DFT results

Crystal & Case & Functional & Remark & Result \\
\hline
Si–C bond cleavage in the SiC or SiCO cluster model Si(OH)F₂-CH₂SiH₃ by HF₂⁻ in aqueous solution & 3 further explicit waters, etchant at 1 mol/L, associative path & PBE0-D3(BJ)/SMD//B3LYP-D4 & this method missed its lab check & complexation free energy at 25 °C (reactant complex minus separated reactants) 10.5 kJ mol⁻¹; Gibbs energy of the first transition state relative to the separated reactants (Si-F forms and Si-O forms, 25 °C) 92.7 kJ/mol; Gibbs free energy of the first intermediate (adduct) relative to the separated reactants at 25 °C 51.8 kJ mol⁻¹; ΔG‡ of the second TS (Si–O scission with H transfer, 25 °C) measured from the separated reactants 90.0 kJ mol⁻¹; second-intermediate free energy referenced to the free reactants (adduct, 25 °C) 25.5 kJ mol⁻¹; relative Gibbs energy of the third transition state (Si-F bond formation, 25 °C, separated reactants = 0) 71.9 kJ mol⁻¹ \\
cadmium-doped wurtzite ZnO (25% of cation sites) & stress-free, one quasi-random Zn36Cd12O48 cell, single domain & DFT (LDA) & not checked against measurements; the gap is narrow, which makes responses unsure & elastic modulus C11 196 GPa; elastic modulus C12 131 GPa; elastic modulus C13 118 GPa; elastic modulus C33 200 GPa; elastic modulus C44 31 GPa \\
low-density non-crystalline InGaZnO₄ (mass density 5.24 g/cm³) & In atom (bonded to 6 O; 3.74 Å from the defect) at interstitial H (charge -1; as H on metal; nearest metals Ga at 1.6 Å, Zn at 1.8 Å, Ga at 3.0 Å, Zn at 3.2 Å and Ga at 3.3 Å) & HSE06 on r2SCAN geometries & such values missed their lab check, which had only other elements; a learned potential made the glass; usually not the lowest form at this charge & ¹¹⁵In quadrupolar coupling constant C_Q 131 MHz \\
gas-phase reaction WF4 → WF3 + F & - & a collision-limit estimate on ωB97M-V//PBE0-D3(BJ) with Lindemann falloff & not checked against measurements; the products need a change of spin & upper-limit log10 k (k in s⁻¹) at 300 °C with 100 Pa of N₂ as bath gas -30.3 \\
gas-phase reaction Cu(hfac)2(NCMe) → Cu(hfac)2 + MeCN & NCMe: acetonitrile, hfac: hexafluoroacetylacetonato & a collision-limit estimate on PBE0-D3(BJ) & not checked against measurements; at the collision or kT/h limit & log10 of the upper limit to the high-pressure-limit rate constant (s⁻¹) at 300 °C 13.1 \\
an isolated pair of neutral B and Ag atoms & lowest electronic state found, spin-unrestricted & scalar-relativistic r2SCAN & - & expectation value of the S² operator with the atoms 0.125 Å apart 2.01; expectation value of the S² operator with the atoms 0.15 Å apart 2.01; expectation value of the S² operator with the atoms 0.2 Å apart 2.02; expectation value of the S² operator with the atoms 0.25 Å apart 2.01; expectation value of the S² operator with the atoms 0.3 Å apart 2.03; expectation value of the S² operator with the atoms 0.35 Å apart 2.04 \\
P21/c Hf₀.₅Zr₀.₅O₂ & stress-free, one quasi-random Hf16Zr16O64 cell & DFT (LDA) & - & smallest of the three pseudocubic lattice parameters 5.066 angstrom; intermediate pseudocubic lattice constant 5.161 angstrom; long-axis lattice parameter of the pseudocubic cell 5.228 angstrom \\
Si(100)(2×1) with two F atoms per dimer (one on each Si) & etch step (*Ge)2(*SiF)SiF + HF(g) → (*Ge)(*SiF)SiF2 + *GeH (HF breaking the Si-Ge back bond; Ge in place of two of the site's Si neighbours), 1.18 nm² cell & HSE06-D3(BJ)//r2SCAN+rVV10 with a ωB97M-V cluster correction & r2SCAN+rVV10 missed its lab check on barriers & ΔE‡ relative to the adsorbed reactants 1.60 eV; barrier height relative to the separated reactants 1.26 eV; reverse activation barrier 1.87 eV \\
reaction SiCH3* → CH3* + Si* on Si-terminated C49-TiSi2(021) (axes a < c < b) & - & optB88-vdW//rev-vdW-DF2 & the same calculation in rev-vdW-DF2 missed its lab check & reaction barrier measured from the adsorbed reactant 1.57 eV \\
wurtzite GaN with Zn on 16.7% of the cation sites and Zr on 16.7% of the cation sites & (0001) film at -2% biaxial strain, one quasi-random Ga32Zn8Zr8N48 cell & DFT (LDA) & the same calculation in r2SCAN+rVV10 missed its lab check & basal-plane high-frequency permittivity ε∞,11, 3 ∥ c 6.53; ion-clamped dielectric constant parallel to c 6.80 \\
amorphous InGaZnO_x (In/Ga/Zn molar ratio 2/1/1) & O atom (bonded to 1 Ga and 2 Zn; 3.65 Å from the defect) at interstitial H (charge -1; as H on metal; nearest metals Zn at 1.6 Å, Zn at 1.7 Å, In at 2.6 Å, Ga at 2.9 Å and Zn at 3.2 Å) & HSE06 on r2SCAN geometries & such values missed their lab check; a learned potential made the glass; usually not the lowest form at this charge; includes a lasting rearrangement of the glass & ¹⁷O C_Q 4.93 MHz \\
amorphous InGaZnO_x (In/Ga/Zn molar ratio 3/1/1) & O atom (bonded to 2 In and 1 Ga at 1.83 to 2.10 Å), defect-free, quenched sample 3 & r2SCAN with semicore states & such values missed their lab check; a learned potential made the glass & ¹⁷O C_Q 4.06 MHz \\
polar orthorhombic (Pca21) Hf0.5Zr0.5O2 with Ca on 3.12% of the cation sites and compensating vacancies on 1.56% of the O sites & clamped to the polar phase's (001) plane at -2% biaxial strain, in its own lowest orientation, one quasi-random Zr16Hf15CaO63 cell & DFT (LDA) & not checked against measurements & smallest of the three pseudocubic lattice parameters 4.901 angstrom; intermediate pseudocubic lattice constant 5.095 angstrom; long-axis lattice parameter of the pseudocubic cell 5.223 angstrom \\
reaction Cu(OH)(g) + e⁻ → Cu⁻(g) + OH(g) & - & PBE0-D3(BJ)//ωB97X-D3(BJ) & not checked against measurements & thermodynamic energy threshold E_thr at 0 K 1.83 eV \\
amorphous-phase In₂O₃ & O atom (bonded to 4 In at 2.11 to 2.37 Å) (the lower in coupling of 2 such), defect-free, quenched sample 1 & DFT (r2SCAN) & such values missed their lab check; a learned potential made the glass & ¹⁷O C_Q -2.98 MHz; quadrupolar asymmetry 0.79 \\
near-interface V_N in a SiO₂/Si₃N₄ stack & 3.1 Å into the amorphous Si3N4 from interface 1, at a site bonded to 3 Si & hybrid DFT (HSE06) & one site in one model; this method missed its lab check & vertical CTL (+1 → 0) referenced to the VBM of a-Si₃N₄ 3.57 eV; ionic relaxation energy in charge state 0 after a vertical transition from charge state +1 1.67 eV; vertical CTL (0 → +1) referenced to the VBM of a-Si₃N₄ 0.47 eV; ionic relaxation energy in charge state +1 after a vertical transition from charge state 0 1.42 eV; configuration coordinate displacement ΔQ for the +1/0 transition 3.3 amu^½ Å \\
carbon-depositing step CCHC* → CHC* + C* on the (101̄5) face of ruthenium & - & rev-vdW-DF2 & this method missed its lab check & reaction barrier measured from the adsorbed reactant 0.79 eV \\
amorphous In-Zn mixed oxide with a molar In-to-Zn ratio of 5:1 & In atom (bonded to 7 O; to 6 O without the defect; 3.19 Å from the defect) at an O vacancy holding one H (charge -1; as H on metal; the missing O was bonded to 3 In; nearest metals In at 1.9 Å, In at 2.0 Å, In at 2.4 Å, In at 2.7 Å and Zn at 4.0 Å) & DFT (r2SCAN) & not checked against measurements; a learned potential made the glass; the structure isn't a minimum in HSE06; it may ionize in a larger cell; metals trap two of the electrons, and in HSE06 such forms are almost never as stable as charge +1; without the cell's charged background, about 0.2 eV higher per unit of positive charge; with the core hole its sign may differ & In 1s binding energy shift in the initial-state approximation, relative to the In mean in the pristine film 0.23 eV; initial-state In 1s core-level binding energy shift relative to the same atom in the defect-free structure -0.15 eV \\
gaseous HfI(NMe2)3 & name: tris(dimethylamido)iodohafnium & ωB97X-D3(BJ) & - & hafnium–iodine distance 2.743 angstrom; r(Hf-N) (center to ligand) 2.016 angstrom; angle I-Hf-N 110 °; N–Hf–N angle 109 ° \\
CHCHCHCCH(a) → CHCHCCH(a) + CH(a), θ-CuAl₂(001), Al termination & - & RPBE//rev-vdW-DF2 & not checked against measurements & reaction energy at infinite separation of the adsorbed species 0.08 eV \\
polar orthorhombic ZrO₂ & C-on-Zr substitution (C_Zr) & hybrid DFT (HSE06) & the host's gap may be too narrow & (2−/0) CTL above the VBM 4.28 eV; (2−/0) CTL below the CBM 1.25 eV \\
bilayer van der Waals heterostructure of CdBr₂ on InSe with parallel AbbA CaB stacking & sites lettered from the bottom, anions in capitals, strained to a common lattice & rev-vdW-DF2 & not checked against measurements & valence band maximum with respect to the top-surface vacuum level -6.078 eV; conduction band edge with respect to the vacuum level above the slab -4.659 eV \\
amorphous In-Ga oxide (In:Ga = 1:5) & O atom (neighbours Ga at 1.85 Å (which has 3 O), Ga at 1.93 Å (5 O), Ga at 2.04 Å (6 O); 3.45 Å from the defect) at interstitial H (charge 0; as a hydroxyl; nearest metals Ga at 2.1 Å, Ga at 2.4 Å, In at 2.7 Å, Ga at 2.7 Å and Ga at 3.3 Å) & LAK on r2SCAN geometries & not checked against measurements; a learned potential made the glass; this form is never the stable one in HSE06 & isotropic component of the ¹⁷O hyperfine tensor -52.5 MHz; ¹⁷O hyperfine principal value (smallest in magnitude) -40.4 MHz; ¹⁷O HFC tensor principal value of intermediate magnitude -41.0 MHz; oxygen-17 principal hyperfine parameter A of largest magnitude -76.2 MHz \\
dissociative electron ionisation of isolated Ru(C₂H₄)(CO)₂ (products: Ru(CO)₂, C₂H₄⁺, 2 e⁻) & - & PBE0-D3(BJ)//ωB97X-D3(BJ) & not checked against measurements & thermodynamic energy threshold E_thr at 0 K 11.87 eV \\
Si₀.₅Ge₀.₅(100)-(2×1) slab whose dimer atoms each carry one H & surface Ge atom (bonded to H, Si and Ge, and to Si of the adsorbate; 0.1 Å above the adsorbate-free surface's top heavy atom) beside reacted SiCl2 (inserted into a surface Ge-Si bond), coverage 0.82 per nm² & r2SCAN+rVV10 & one random arrangement of the alloy; other products may be lower & germanium–hydrogen bond length 1.54 angstrom; germanium–silicon bond length 2.40 angstrom; Ge-Ge bond distance 2.44 angstrom; Ge–Si bond length to the adsorbate 2.37 angstrom \\
C dangling bond (backed by three Si) with added F near the interface of nitrided SiO2 on the polar faces of 4H-SiC & 1.0 Å into the 4H-SiC from interface 2, the C face, (000-1), of 4H-SiC against nitrided SiO2 & DFT (r2SCAN) & one site in one model; the site was built around H, so may be tight; a lower structure may be missing; not checked against measurements & ΔE_pass (molecular F₂ reference, EF at 4H-SiC midgap, negative if exothermic) -2.82 eV; passivation reaction energy (negative if exothermic) from HF, releasing 1/2 H2 (Fermi level at mid-gap of 4H-SiC) 0.00 eV \\
Na_i in amorphous Cu₅₀Ta₅₀ & relaxed from the largest voids, mean over sites & RPBE on r2SCAN geometries & not checked against measurements; a learned potential made the glass & E_sol vs. bulk Na 2.40 eV \\
tetragonal (P42/nmc) HfO2 with Al on 12.5% of the cation sites and compensating vacancies on 3.12% of the O sites & stress-free, one quasi-random Hf28Al4O62 cell & r2SCAN+rVV10 & the tetragonal cell is distorted, and is tetragonal only on average & average AIM (Bader) charge of Al 2.58 e; average AIM (Bader) charge of Hf 2.73 e; average AIM (Bader) charge of O -1.40 e \\
Si₂Cl₆ on an amorphous HfO₂ film surface with [OH] = 6.7 nm⁻² & coverage 0.84 per nm², intact & r2SCAN+rVV10 & one small patch, and a learned potential made the glass; at best metastable, as a reacted form is lower in r2SCAN+rVV10 & shortest bond length between an Cl atom of the adsorbate and an Hf atom of the surface 2.67 angstrom; shortest bond length between an Si atom of the adsorbate and an O atom of the surface 1.76 angstrom; O-H(surf)···Cl hydrogen bond length (shortest, H···Cl) 2.15 angstrom; largest Si-Cl bond length change, adsorbed minus free molecule 0.347 angstrom; largest change in Si–Si bond distance upon adsorption 0.046 angstrom \\
Co/Si-terminated CoSi₂(110) with an adlayer of Cl atoms & 1.21 nm² cell & harmonic free energies on RPBE//rev-vdW-DF2 & not checked against measurements; rough, and ignores reactions & steady coverage at thermodynamic equilibrium under 10 Pa Cl₂ at 200 °C 9.9 per nm²; steady coverage at thermodynamic equilibrium under 10 Pa Cl₂ at 300 °C 9.9 per nm²; steady coverage at thermodynamic equilibrium under 10 Pa Cl₂ at 400 °C 9.9 per nm² \\
gas-phase reaction Al(CH3)ClF → Al(CH3)Cl + F & - & a collision-limit estimate on PBE0-D3(BJ) with Lindemann falloff & not checked against measurements & upper-limit log10 k (k in s⁻¹) at 300 °C with 100 Pa of N₂ as bath gas -40.4 \\
gas-phase reaction Ru(EtCp)2 + SiH(NH2)3 → RuH(EtCp) + Si(NH2)3(cyclo[C(CH2CH3)CHCHCHCH]) & second reactant: a molecular model of a hydride on nitride; surface modeled: silicon nitride & r2SCAN-D4//ωB97X-D3(BJ) & not checked against measurements & reaction enthalpy ΔHr (298 K) 353.5 kJ mol⁻¹ \\